Simulation summary

## CoNiAl4 (space group No. 166)
PET-OMat-S (machine-learned potential) results
lowest optical phonon frequency at Γ (imaginary shown as negative): 122.6 cm^-1

## In2TeSe, 2D form
PBEsol results
lowest optical phonon frequency at Γ (imaginary shown as negative): 33.52 cm^-1

## InAlN2 (space group No. 160)
PBE results
lowest optical phonon frequency at Γ (imaginary shown as negative): 141.3 cm^-1

## Pd2AuAg (space group No. 225)
PET-MAD-S 1.6 (machine-learned potential) results
lowest optical phonon frequency at Γ (imaginary shown as negative): 115.5 cm^-1

## In3P2As (space group P3m1)
LDA results
lowest optical phonon frequency at Γ (imaginary shown as negative): 42.36 cm^-1

## Cu2SnPAs (space group No. 99)
PET-OMat-S (machine-learned potential) results
lowest optical phonon frequency at Γ (imaginary shown as negative): 53.94 cm^-1

## Sn2Ge2Se3Te3 (space group Cm)
PET-OMat-S (machine-learned potential) results
lowest optical phonon frequency at Γ (imaginary shown as negative): 29.63 cm^-1

## Sc2InGaSe6 (space group No. 146)
SevenNet-0 (machine-learned potential) results
lowest optical phonon frequency at Γ (imaginary shown as negative): 41.04 cm^-1

## In2NSe (space group No. 166)
PET-OMat-S (machine-learned potential) results
lowest optical phonon frequency at Γ (imaginary shown as negative): 86.65 cm^-1

## Fe3Co2Ni7 (space group No. 38)
MEAM (force field) results
lowest optical phonon frequency at Γ (imaginary shown as negative): 122.2 cm^-1

## Mo6AgPt (space group No. 200)
EAM (force field) results
lowest optical phonon frequency at Γ (imaginary shown as negative): 100.1 cm^-1

## lanthanum yttriate (LaYO3) (space group No. 156)
PBEsol results
lowest optical phonon frequency at Γ (imaginary shown as negative): 119.6 cm^-1
mean high-frequency relative permittivity: 4.717
n_avg (long-wavelength limit, mean over directions): 2.172
birefringence (ne − no): -0.039

## CdHgS2 (space group No. 156), +2.4% biaxial (10-10) strain at constant perpendicular cell length
Stillinger-Weber (force field) results
lowest optical phonon frequency at Γ (imaginary shown as negative): 72.74 cm^-1

## zincblende hafnium monocarbide, +2.4% [111] uniaxial strain
PW91 results
lowest optical phonon frequency at Γ (imaginary shown as negative): 532.8 cm^-1

## potassium tetrafluorogallate (KGaF4) (space group No. 140)
SevenNet-0 (machine-learned potential) results
lowest optical phonon frequency at Γ (imaginary shown as negative): -96.71 cm^-1

## Sc3SbSeTe5 (space group No. 8)
PET-OMAD-S (machine-learned potential) results
lowest optical phonon frequency at Γ (imaginary shown as negative): 51.55 cm^-1